PBEsol predicts that Al2TaSc (Pmn2_1) has a density of 6.333 g/cm³, a mean distance to the nearest neighbour of 2.635 Å, a lattice constant a of 3.777 Å, a lattice constant b of 7.423 Å, a lattice constant c of 5.235 Å and a mean distance from the Al site to its 9 nearest neighbours of 2.763 Å.